Relaxed structures from a DFT study of RuCp2 adsorbed on bare β-Si3N4(0001)

They can include metastable forms and reference structures, such as a clean host or a free molecule. Learned potentials proposed many of the starting structures, and made any amorphous part.

A slab (C10H28N60RuSi45), relaxed in r2SCAN+rVV10 with the first 60 atoms held:
144
Lattice="13.1581 0 0 -6.5791 11.3953 0 0 0 28" pbc="T T F"
H 10.907 0.976 5
H 6.859 1.361 5
H 1.971 1.461 5
H 4.328 4.775 5
H 0.28 5.159 5
H 8.55 5.26 5
H -2.251 8.573 5
H 6.859 8.957 5
H 1.971 9.058 5
H 4.546 1.866 5.36
H -0.657 2.727 5.36
H 9.268 3.005 5.359
H -2.033 5.664 5.36
H 5.922 6.525 5.36
H 2.689 6.803 5.359
H 4.546 9.463 5.36
H -0.657 10.323 5.36
H -3.89 10.602 5.359
N 8.772 0 6.197
Si 10.487 0.212 6.197
Si 7.731 1.379 6.197
Si 1.52 2.207 6.197
N -0.203 2.392 6.197
N 4.609 2.426 6.197
N 8.752 2.779 6.197
N 2.193 3.798 6.197
Si 3.908 4.011 6.197
Si 1.152 5.177 6.197
Si 8.099 6.006 6.197
N -1.97 6.225 6.197
N 6.376 6.191 6.197
N 2.173 6.577 6.197
N -4.386 7.597 6.197
Si -2.672 7.809 6.197
Si 7.731 8.975 6.197
Si 1.52 9.804 6.197
N -0.203 9.989 6.197
N 4.609 10.023 6.197
N -4.406 10.375 6.197
N 4.386 0 7.649
N 10.985 1.02 7.649
N 1.97 1.372 7.649
N 6.782 1.406 7.649
Si 5.059 1.591 7.649
Si -1.152 2.42 7.649
Si 9.251 3.586 7.649
N -2.193 3.799 7.649
N 4.406 4.818 7.649
N 0.203 5.205 7.649
N 8.549 5.171 7.649
Si -1.52 5.389 7.649
Si 5.427 6.218 7.649
Si 2.672 7.384 7.649
N 4.386 7.597 7.649
N -2.173 8.617 7.649
N 1.97 8.969 7.649
N 6.782 9.003 7.649
Si 5.059 9.188 7.649
Si -1.152 10.017 7.649
Si -3.908 11.183 7.649
N 8.762 0 9.114
Si 10.486 0.194 9.062
Si 7.744 1.411 9.071
Si 1.488 2.2 9.104
N -0.232 2.368 9.102
N 4.664 2.415 9.119
N 8.734 2.823 9.115
N 2.194 3.796 9.111
Si 3.916 3.98 9.07
Si 1.164 5.194 9.074
Si 8.066 6.002 9.07
N -1.921 6.224 9.109
N 6.34 6.156 9.115
N 2.158 6.622 9.115
N 8.775 7.583 9.113
Si -2.659 7.784 9.071
Si 7.749 8.984 9.097
Si 1.49 9.804 9.069
N -0.233 9.944 9.121
N 4.632 10.016 9.121
N -4.402 10.391 9.108
N 10.888 1.052 10.511
N 2.012 1.415 10.542
N 4.301 4.824 10.543
N 0.228 5.128 10.542
N 8.592 5.235 10.54
N -2.279 8.642 10.549
N 6.819 8.932 10.535
N 6.828 1.321 10.555
Si 5.088 1.587 10.648
Si -1.148 2.436 10.627
Si 9.259 3.621 10.632
N -2.196 3.812 10.578
Si -1.501 5.391 10.636
Si 5.402 6.18 10.632
Si 2.664 7.393 10.639
N 4.388 7.605 10.645
N 2.058 9.05 10.55
Si 5.12 9.172 10.599
Si -1.174 9.993 10.64
Si -3.901 11.216 10.569
N -2.186 11.393 10.628
Si 10.516 0.064 11.807
Si 7.981 1.467 11.786
Si 3.817 3.75 11.779
Si 1.39 5.206 11.775
Si 7.914 6.172 11.779
Si -2.796 7.569 11.763
Si 1.35 9.973 11.773
Si 1.36 2.103 12.021
N -0.27 2.289 12.014
N 4.673 2.417 12.046
N 8.794 2.818 12.047
N 6.332 6.107 12.028
N -1.974 6.217 12.023
N 2.162 6.599 12.033
N -0.226 9.994 12.044
N -4.492 10.401 11.972
Si 7.59 9.061 12.095
N 4.828 10.109 12.051
N 2.165 3.757 12.247
N 8.718 7.612 12.271
N 2.25 11.392 12.263
H 4.481 7.198 13.159
C -4.254 10.947 13.312
C 1.95 1.06 13.482
H -3.2 10.818 13.591
Ru 6.013 9.538 13.79
H 2.832 1.601 13.856
C 4.812 7.772 14.006
H 3.065 9.128 14.397
C -5.137 10.192 14.36
C 0.91 1.063 14.522
H 6.806 6.886 14.495
C 6.045 7.615 14.716
C 4.041 8.776 14.695
H 0.422 1.968 14.862
H -4.623 9.429 14.939
C -5.889 11.222 15.058
C 6.039 8.561 15.784
C 4.78 9.239 15.786
H 6.723 11.08 15.979
H 6.833 8.711 16.5
H 4.485 10.027 16.464
